Calculated properties

- monoclinic BaMg2Si2O7 (space group C2/c): r2SCAN elongation of the crystal's equilibrium form 1.1, flatness of the Wulff construction 1.25, percentage area of the main crystallographic form in the equilibrium habit 27 %, average surface energy of the equilibrium crystal shape 1.04 J m⁻², formation energy of a 5 nm nanoparticle -3.034 eV/atom, sphericity (Wulff construction) 0.92
- tetragonal HfZr4N4 (space group I4/m): r2SCAN elongation of the crystal's equilibrium form 1, flatness of the Wulff construction 1.09, percentage area of the main crystallographic form in the equilibrium habit 61 %, average surface energy of the equilibrium crystal shape 1.68 J m⁻², formation energy of a 5 nm nanoparticle -1.540 eV/atom, sphericity (Wulff construction) 0.83
- Na5Al32Ge4 (space group P4mm): r2SCAN+rVV10 elongation of the crystal's equilibrium form 1, flatness of the Wulff construction 4.33, percentage area of the main crystallographic form in the equilibrium habit 70 %, average surface energy of the equilibrium crystal shape 0.45 J m⁻², formation energy of a 5 nm nanoparticle 0.042 eV/atom, sphericity (Wulff construction) 0.65
- dolomite-type MgSn(BO3)2: r2SCAN elongation of the crystal's equilibrium form 1, flatness of the Wulff construction 1.15, percentage area of the main crystallographic form in the equilibrium habit 48 %, average surface energy of the equilibrium crystal shape 1.09 J m⁻², formation energy of a 5 nm nanoparticle -2.429 eV/atom, sphericity (Wulff construction) 0.90
- monoclinic BiInS3 (space group P21/m): r2SCAN+rVV10 elongation of the crystal's equilibrium form 1.1, flatness of the Wulff construction 1.31, percentage area of the main crystallographic form in the equilibrium habit 23 %, average surface energy of the equilibrium crystal shape 0.43 J m⁻², formation energy of a 5 nm nanoparticle -0.508 eV/atom, sphericity (Wulff construction) 0.91
- In2SbTe (space group R3m): r2SCAN+rVV10 elongation of the crystal's equilibrium form 1
- tetragonal Rb2LaPd5As2 (space group I4/mmm): r2SCAN elongation of the crystal's equilibrium form 1, flatness of the Wulff construction 6.16, percentage area of the main crystallographic form in the equilibrium habit 76 %, average surface energy of the equilibrium crystal shape 0.27 J m⁻², formation energy of a 5 nm nanoparticle -0.584 eV/atom
- orthorhombic CsBaTa3Ru8In2Sn5 (space group Pmmm): r2SCAN+rVV10 elongation of the crystal's equilibrium form 1, percentage area of the main crystallographic form in the equilibrium habit 56 %